First-principles data

HSE06 on r2SCAN geometries predicts that an In atom (bonded to 5 O and 1 H; to 6 O without the defect; 2.02 Å from the defect) at an O vacancy holding one H (charge +1; as H on metal; the missing O was bonded to 1 In, 1 Ga and 1 Zn; nearest metals Ga at 1.7 Å, In at 2.0 Å, Zn at 3.2 Å, Ga at 3.2 Å and In at 3.7 Å) in a-InGaZnO (In:Ga:Zn = 3:2:1) (remark: such values missed their lab check, which had only other elements; a learned potential made the glass; includes a lasting rearrangement of the glass) has a quadrupole coupling C_Q of ¹¹⁵In of 235 MHz.
LAK on r2SCAN geometries predicts that an In atom (neighbours O at 2.06, 2.16, 2.23 and 2.27 Å; H at 1.87 Å; nearest metal In at 3.13 Å; 1.87 Å from the defect) at an O vacancy with one H 2.3 Å away (charge -1; as H on metal; the missing O was bonded to 3 In; the metals nearest to the vacant site are In at 1.3 Å, In at 2.0 Å, In at 2.5 Å, In at 3.7 Å and In at 3.8 Å) in a-InGaO (In:Ga = 3:1) (remark: such values missed their lab check, which had only other elements; a learned potential made the glass; the structure isn't a minimum in HSE06; it may ionize in a larger cell; metals trap two of the electrons, and in HSE06 such forms are almost never as stable as charge +1; the sign means little, as η is near 1) has a quadrupole coupling C_Q of ¹¹⁵In of 278 MHz and a field-gradient asymmetry η of 0.92.
LAK on r2SCAN geometries gives an In atom (bonded to 5 O; 3.73 Å from the defect) at two interstitial H from a split H2 (charge 0; as one H on metal and a hydroxyl; the metals nearest to either H are In at 1.8 Å, Zn at 2.3 Å, In at 2.6 Å, In at 2.8 Å and In at 3.2 Å) in a-InZnO (In:Zn = 5:1) (remark: such values missed their lab check, which had only other elements; a learned potential made the glass) a quadrupole coupling C_Q of ¹¹⁵In of 242 MHz.
LAK on r2SCAN geometries predicts that an In atom (bonded to 5 O at 2.04 to 2.19 Å) in a-InGaZnO (In:Ga:Zn = 10:1:1) (quenched sample no. 7, free of defects) (remark: such values missed their lab check, which had only other elements; a learned potential made the glass) has a quadrupole coupling C_Q of ¹¹⁵In of 275 MHz.
HSE06 on r2SCAN geometries predicts that an In atom (bonded to 5 O; 3.62 Å from the defect) at an O vacancy (charge +2; the missing O was bonded to 1 In and 2 Ga; nearest metals Ga at 2.1 Å, In at 2.2 Å, Ga at 2.6 Å, Ga at 2.8 Å and In at 3.6 Å) in a-InGaO (In:Ga = 2:1) (remark: such values missed their lab check, which had only other elements; a learned potential made the glass; includes a lasting rearrangement of the glass; the sign means little, as η is near 1) has a quadrupole coupling C_Q of ¹¹⁵In of -323 MHz.
LAK on r2SCAN geometries gives an In atom (bonded to 5 O; 3.34 Å from the defect) at an O vacancy (charge +2; the missing O was bonded to 4 In; nearest metals In at 2.2 Å, In at 2.4 Å, In at 2.6 Å, Ga at 2.7 Å and In at 2.8 Å) in amorphous In-Ga-Zn oxide (In:Ga:Zn = 2:3:1) (remark: such values missed their lab check, which had only other elements; a learned potential made the glass) a quadrupole coupling C_Q of ¹¹⁵In of 198 MHz.
r²SCAN gives an In atom (with a share of the trapped electrons; neighbours O at 2.04, 2.19 and 2.51 Å; nearest metal In at 2.88 Å; 2.97 Å from the defect) at an O vacancy holding one H (charge -1; as H on metal; the missing O was bonded to 3 In; nearest metals In at 1.8 Å, In at 2.0 Å, In at 3.0 Å, In at 3.5 Å and Zn at 3.5 Å) in amorphous In-Zn oxide (In:Zn = 2:1) (remark: such values missed their lab check, which had only other elements; a learned potential made the glass; it may ionize in a larger cell; metals trap two of the electrons, and in HSE06 such forms are almost never as stable as charge +1; includes a lasting rearrangement of the glass) a quadrupole coupling C_Q of ¹¹⁵In of -493 MHz and a field-gradient asymmetry η of 0.82.
LAK on r2SCAN geometries predicts that an In atom (bonded to 5 O at 2.09 to 2.22 Å) in a-In2O3 (quenched sample no. 6, free of defects) (remark: such values missed their lab check, which had only other elements; a learned potential made the glass) has a quadrupole coupling C_Q of ¹¹⁵In of -122 MHz.
LAK on r2SCAN geometries predicts that an In atom (with a share of the trapped electrons; neighbours O at 2.14, 2.14 and 2.17 Å; nearest metal Ga at 2.65 Å; 1.52 Å from the defect) at an O vacancy (charge 0; the missing O was bonded to 1 In and 2 Ga; nearest metals In at 1.5 Å, Ga at 1.6 Å, Ga at 2.4 Å, Zn at 2.7 Å and In at 3.4 Å) in a-InGaZnO (In:Ga:Zn = 3:1:1) (remark: such values missed their lab check, which had only other elements; a learned potential made the glass) has a quadrupole coupling C_Q of ¹¹⁵In of -381 MHz and a field-gradient asymmetry η of 0.68.
r²SCAN gives an In atom (bonded to 6 O; 3.65 Å from the defect) at an O vacancy holding two H (charge +2; as one H on metal and a hydroxyl; the missing O was bonded to 2 In and 2 Zn; nearest metals Zn at 1.9 Å, In at 2.1 Å, Zn at 2.6 Å, In at 3.0 Å and In at 3.6 Å) in a-InZnO (In:Zn = 1:1) (remark: such values missed their lab check, which had only other elements; a learned potential made the glass; the sign means little, as η is near 1) a quadrupole coupling C_Q of ¹¹⁵In of 133 MHz and a field-gradient asymmetry η of 0.99.
r²SCAN predicts that an In atom (bonded to 6 O; 2.64 Å from the defect) at interstitial H (charge +1; as a hydroxyl; nearest metals Zn at 2.5 Å, In at 2.6 Å, In at 2.6 Å, In at 3.3 Å and Zn at 3.4 Å) in a-InGaZnO (In:Ga:Zn = 4:1:1) (remark: such values missed their lab check, which had only other elements; a learned potential made the glass) has a quadrupole coupling C_Q of ¹¹⁵In of -235 MHz and a field-gradient asymmetry η of 0.14.
LAK on r2SCAN geometries predicts that an In atom (with a share of the trapped electrons; neighbours O at 2.18, 2.24, 2.30 and 2.30 Å; nearest metal Zn at 3.05 Å; 1.75 Å from the defect) at an O vacancy (charge 0; the missing O was bonded to 2 In and 1 Zn; nearest metals In at 1.7 Å, In at 2.2 Å, Zn at 2.4 Å, In at 3.0 Å and In at 3.1 Å) in a-InGaZnO (In:Ga:Zn = 2:1:3) (remark: such values missed their lab check, which had only other elements; a learned potential made the glass) has a quadrupole coupling C_Q of ¹¹⁵In of -203 MHz and a field-gradient asymmetry η of 0.48.
r²SCAN gives an In atom (bonded to 6 O; 3.89 Å from the defect) at an O vacancy with one H 2.5 Å away (charge -1; as H on metal; the missing O was bonded to 3 In; the metals nearest to the vacant site are In at 1.6 Å, In at 1.9 Å, In at 2.2 Å, Ga at 3.2 Å and In at 3.5 Å) in a-InGaO (In:Ga = 1:1) (remark: such values missed their lab check, which had only other elements; a learned potential made the glass; metals trap two of the electrons, and in HSE06 such forms are almost never as stable as charge +1) a quadrupole coupling C_Q of ¹¹⁵In of -172 MHz and a field-gradient asymmetry η of 0.79.
r²SCAN gives an In atom (with a share of the trapped electrons; neighbours O at 2.25, 2.26, 2.29 and 2.61 Å; nearest metal Ga at 2.73 Å; 2.8 Å from the defect) at interstitial H (charge -1; as a hydroxyl; nearest metals Ga at 2.5 Å, Ga at 2.5 Å, Ga at 2.8 Å, In at 2.8 Å and In at 3.0 Å) in a-InGaZnO (In:Ga:Zn = 1:2:1) (remark: such values missed their lab check, which had only other elements; a learned potential made the glass; it may ionize in a larger cell; metals trap two of the electrons, and in HSE06 such forms are almost never as stable as charge +1; includes a lasting rearrangement of the glass) a quadrupole coupling C_Q of ¹¹⁵In of -318 MHz and a field-gradient asymmetry η of 0.79.
LAK on r2SCAN geometries gives an In atom (bonded to 5 O at 2.04 to 2.12 Å) in a-InGaZnO (In:Ga:Zn = 2:1:2) (quenched sample no. 6, free of defects) (remark: such values missed their lab check, which had only other elements; a learned potential made the glass) a quadrupole coupling C_Q of ¹¹⁵In of 231 MHz.